1. Sc2Zn15In2 (R-3m): r²SCAN perceptual lightness L* 84, CIELAB red-green coordinate a* 0.00, b* value -4, CIELAB chroma 4
2. La2Au3Ga6 (P-62m): r²SCAN perceptual lightness L* 78, CIELAB red-green coordinate a* 3, b* value -1, CIELAB chroma 4
3. TaW (Pm-3m): r²SCAN perceptual lightness L* 75, CIELAB red-green coordinate a* 4, b* value 0.00, CIELAB chroma 4
4. Nb3W (Fm-3m): r²SCAN perceptual lightness L* 79, CIELAB red-green coordinate a* 1, b* value 0.00, CIELAB chroma 1
5. Pt3Ag (Cmmm): r²SCAN perceptual lightness L* 87, CIELAB red-green coordinate a* 1, b* value 5, CIELAB chroma 5
6. Sr3InGaSn2 (Imm2): r²SCAN perceptual lightness L* 74, CIELAB red-green coordinate a* -2, b* value -3, CIELAB chroma 4
7. YPd5As (P4/mmm): r²SCAN perceptual lightness L* 82, CIELAB red-green coordinate a* -3, b* value 10, CIELAB chroma 11
8. Ba4CaSn3O12 (Im-3m): r²SCAN perceptual lightness L* 29, CIELAB red-green coordinate a* 0.00, b* value -9, CIELAB chroma 9
9. Pd2PtAu9 (P4/mmm): r²SCAN perceptual lightness L* 78, CIELAB red-green coordinate a* 7, b* value -1, CIELAB chroma 7
10. LaNiZnAl (R3m): r²SCAN perceptual lightness L* 77, CIELAB red-green coordinate a* 4, b* value 4, CIELAB chroma 6
11. BaSnP (P4/nmm): r2SCAN+rVV10 perceptual lightness L* 66, CIELAB red-green coordinate a* 6, b* value 13, CIELAB chroma 14
12. Zr3Ti4 (P6_3/m): r²SCAN perceptual lightness L* 82, CIELAB red-green coordinate a* 1, b* value 0.00, CIELAB chroma 1
13. Sc5In2Si2 (Cmce): r²SCAN perceptual lightness L* 75, CIELAB red-green coordinate a* 3, b* value 3, CIELAB chroma 4
14. Y2TiGaN (P4/mmm): r²SCAN perceptual lightness L* 76, CIELAB red-green coordinate a* 1, b* value 2, CIELAB chroma 2
15. Co2Ni (Immm): r²SCAN perceptual lightness L* 82, CIELAB red-green coordinate a* 4, b* value -2, CIELAB chroma 4
16. CaNi4Ga6 (P-6m2): r²SCAN perceptual lightness L* 83, CIELAB red-green coordinate a* -1, b* value 14, CIELAB chroma 14